Sc2YAl2N5 (R3m, #160) / HSE06 / calculated direct band gap 2.175 eV
Cd3SbClI2 (Pm) / PBEsol / calculated direct band gap 0.592 eV
CsYSe2 (P-3m1, #164) / HSE06 / calculated direct band gap 2.972 eV
MgZnIn4O8 (F-43m), -0.75% uniaxial strain along [111] / r²SCANh+SOC / calculated direct band gap 3.081 eV